First-principles data

PBEsol (partly with r2SCAN force constants) + T-matrix and Boltzmann transport run on gallium nitride, Ni interstitial defect (Niᵢ), q = +2, S = 2/2, n_def = 1×10²⁰ cm⁻³, without phonon–carrier scattering, orientational average (remark: the same calculation in r2SCAN missed its lab check on dopants that give free carriers; the defect's scattering is probably a little low; leaves out scattering by the defect's spin or reorientation) finished: phonon thermal conductivity at 300 K including only the defect's force-constant perturbation and not its mass = 114 W/m·K
r2SCAN + T-matrix and Boltzmann transport run on cubic boron phosphide, As atom occupying a B lattice site (As_{B}), defects of charge +2 at 1 × 10²⁰ cm⁻³, no scattering by free electrons or holes (remark: this method missed its lab check on dopants that give free carriers) finished: phonon thermal conductivity kph at 300 K for a Casimir length of 20 nm = 26.7 W/m·K, phonon thermal conductivity kph at 300 K for a Casimir length of 100 nm = 58.3 W/m·K, phonon thermal conductivity kph at 300 K for a Casimir length of 1000 nm = 96.9 W/m·K
HSE06 (partly with r2SCAN force constants) + T-matrix and Boltzmann transport run on β-Si3N4 in P63/m, Be on Si's site, charge -2, no free-carrier scattering, 1e20 defects/cm³, averaged over directions (remark: the same calculation in r2SCAN missed its lab check on dopants that give free carriers; the change in the bonds probably reaches beyond the atoms calculated; this method makes the pure crystal's conductivity far too high) finished: κ_lat at 300 K with the defects modeled as pure mass disorder = 178 W/m·K
r2SCAN + T-matrix and Boltzmann transport run on 4H-SiC in P63mc, Er on C's site, 4H polytype, quasi-cubic (k) C site, charge +2, 1 unpaired electron, Er relaxed off the site, no free-carrier scattering, 1e20 defects/cm³, averaged over directions (remark: this method missed its lab check on dopants that give free carriers; the defect's scattering is probably a little low; leaves out scattering by the defect's spin or reorientation) finished: LTC at 300 K with the defect modelled solely by changes in interatomic force constants = 167 W/m·K
r2SCAN + T-matrix and Boltzmann transport run on alpha-Al2O3 in R-3c, Ge on Al's site, charge -3, Ge relaxed off the site, no free-carrier scattering, averaged over directions (remark: this method missed its lab check on dopants that give free carriers; the defect's scattering is probably a little low; may not be converged in the phonon mesh) finished: kL (300 K, defect conc. 1e17 cm⁻³) = 39.5 W/m·K, lattice thermal conductivity at 300 K for a defect concentration of 1 × 10¹⁸ cm⁻³ = 38.9 W/m·K, kL (300 K, defect conc. 1e19 cm⁻³) = 35.4 W/m·K, κ_latt(300 K) at a defect concentration of 1×10²⁰ cm⁻³ = 22.5 W/m·K, phononic thermal conductivity at 300 K with 1 × 10²¹ defects per cubic centimetre = 9.06 W/m·K
r2SCAN + T-matrix and Boltzmann transport run on c-BN, substitutional zinc on the boron site, 1 × 10^20 defects per cm^3, each with charge +1 and 2 unpaired electrons, no phonon scattering by free carriers (remark: this method missed its lab check on dopants that give free carriers; the defect's scattering is probably a little low; leaves out scattering by the defect's spin or reorientation; rough, as its spin state depends on the k-points; sensitive to a small gap between the defect's levels) finished: LTC at 300 K with the defect modelled solely by changes in interatomic force constants = 372 W/m·K
PBEsol (partly with r2SCAN force constants) + T-matrix and Boltzmann transport run on wurtzite AlN in P63mc, Fe on Al's site, neutral, 5 unpaired electrons, averaged over directions (remark: the same calculation in r2SCAN missed its lab check; leaves out scattering by the defect's spin or reorientation) finished: kL (300 K, defect conc. 1e17 cm⁻³) = 312 W/m·K, lattice thermal conductivity at 300 K for a defect concentration of 1 × 10¹⁸ cm⁻³ = 308 W/m·K, kL (300 K, defect conc. 1e19 cm⁻³) = 279 W/m·K, κ_latt(300 K) at a defect concentration of 1×10²⁰ cm⁻³ = 178 W/m·K, phononic thermal conductivity at 300 K with 1 × 10²¹ defects per cubic centimetre = 72.8 W/m·K
r2SCAN + T-matrix and Boltzmann transport run on rhombohedral indium gallium zinc oxide in R3m, Cr atom occupying a Zn lattice site (Cr_{Zn}), ordered structure, charge state +2, 2 unpaired electrons, phonon-carrier scattering neglected, defect concentration 1×10²⁰ cm⁻³, directionally averaged (remark: this method missed its lab check on dopants that give free carriers; the defect's scattering is probably a little low; leaves out scattering by the defect's spin or reorientation; the real, disordered material conducts heat much less well) finished: phonon thermal conductivity kph at 300 K for a Casimir length of 20 nm = 4.98 W/m·K, phonon thermal conductivity kph at 300 K for a Casimir length of 100 nm = 8.53 W/m·K, phonon thermal conductivity kph at 300 K for a Casimir length of 1000 nm = 14.5 W/m·K
HSE06 (partly with r2SCAN force constants) + T-matrix and Boltzmann transport run on diamond (carbon), Al interstitial defect (Alᵢ), defects of charge -1 at 1 × 10²⁰ cm⁻³, no scattering by free electrons or holes (remark: the same calculation in r2SCAN missed its lab check on dopants that give free carriers; from a small supercell, whose images affect the defect strongly) finished: phonon thermal conductivity at 300 K including only the defect's force-constant perturbation and not its mass = 658 W/m·K
PBEsol (partly with r2SCAN force constants) + T-matrix and Boltzmann transport run on cubic indium(III) oxide, Mg atom occupying an In lattice site (Mg_{In}), C2 site of the In sublattice, net charge +1, 1x10^20 defects per cm^3, ignoring scattering by free electrons and holes (remark: the same calculation in r2SCAN missed its lab check on dopants that give free carriers; the defect's scattering is probably a little low) finished: phonon thermal conductivity kph at 300 K for a Casimir length of 20 nm = 3.20 W/m·K, phonon thermal conductivity kph at 300 K for a Casimir length of 100 nm = 5.18 W/m·K, phonon thermal conductivity kph at 300 K for a Casimir length of 1000 nm = 8.65 W/m·K
HSE06 (partly with r2SCAN force constants) + T-matrix and Boltzmann transport run on diamond-cubic Ge in Fd-3m, interstitial B, charge +1, no free-carrier scattering, 1e20 defects/cm³ (remark: the same calculation in r2SCAN missed its lab check on dopants that give free carriers; from a small supercell, whose images affect the defect strongly) finished: phonon thermal conductivity at 300 K including only the defect's force-constant perturbation and not its mass = 46.2 W/m·K
PBEsol (partly with r2SCAN force constants) + T-matrix and Boltzmann transport run on silicon, Pt substitutional (Pt_{Si}), q = +1, 1 unpaired spin, defect density 1e20 cm⁻³, without phonon-carrier scattering (remark: the same calculation in r2SCAN missed its lab check on dopants that give free carriers; leaves out scattering by the defect's spin or reorientation; rough, as its electronic state depends on the k-points) finished: κ_lat at 300 K with the defects modeled as pure mass disorder = 50.7 W/m·K, LTC at 300 K with the defect modelled solely by changes in interatomic force constants = 51.0 W/m·K
PBEsol (partly with r2SCAN force constants) + T-matrix and Boltzmann transport run on magnesium oxide, Rh atom occupying a Mg lattice site (Rh_{Mg}), defects of charge +1, ignoring scattering from mobile carriers (remark: the same calculation in r2SCAN missed its lab check on dopants that give free carriers; the defect's scattering is probably a little low) finished: kL (300 K, defect conc. 1e17 cm⁻³) = 54.2 W/m·K, lattice thermal conductivity at 300 K for a defect concentration of 1 × 10¹⁸ cm⁻³ = 54.0 W/m·K, kL (300 K, defect conc. 1e19 cm⁻³) = 52.2 W/m·K, κ_latt(300 K) at a defect concentration of 1×10²⁰ cm⁻³ = 41.8 W/m·K, phononic thermal conductivity at 300 K with 1 × 10²¹ defects per cubic centimetre = 20.2 W/m·K
HSE06 (partly with r2SCAN force constants) + T-matrix and Boltzmann transport run on cubic boron arsenide in F4̄3m, Zr atom occupying a B lattice site (Zr_{B}), charge state +1, off-center Zr, free-carrier scattering neglected, defect concentration 1×10²⁰ cm⁻³ (remark: the same calculation in r2SCAN missed its lab check on dopants that give free carriers; from a small supercell, whose images affect the defect strongly) finished: κ_lat at 300 K with the defects modeled as pure mass disorder = 194 W/m·K, LTC at 300 K with the defect modelled solely by changes in interatomic force constants = 119 W/m·K
PBEsol (partly with r2SCAN force constants) + T-matrix and Boltzmann transport run on zinc-blende Ge₀.₅Si₀.₅, Re atom occupying a Ge lattice site (Re_{Ge}), ordered structure, -1 charge state, defect concentration 1×10²⁰ cm⁻³, electron-phonon scattering neglected (remark: the same calculation in r2SCAN missed its lab check on dopants that give free carriers; the real, disordered material conducts heat much less well) finished: κ_lat at 300 K with the defects modeled as pure mass disorder = 46.2 W/m·K, LTC at 300 K with the defect modelled solely by changes in interatomic force constants = 71.6 W/m·K
PBEsol (partly with r2SCAN force constants) + T-matrix and Boltzmann transport run on zinc-blende GaAs in F-43m, O on As's site, charge -1, O relaxed off the site, no free-carrier scattering, 1e20 defects/cm³ (remark: the same calculation in r2SCAN missed its lab check on dopants that give free carriers; the defect's scattering is probably a little low; from a small supercell, whose images affect the defect strongly; rough, as an atom is too loosely held to be harmonic) finished: phonon thermal conductivity kph at 300 K for a Casimir length of 20 nm = 4.23 W/m·K, phonon thermal conductivity kph at 300 K for a Casimir length of 100 nm = 7.12 W/m·K, phonon thermal conductivity kph at 300 K for a Casimir length of 1000 nm = 9.54 W/m·K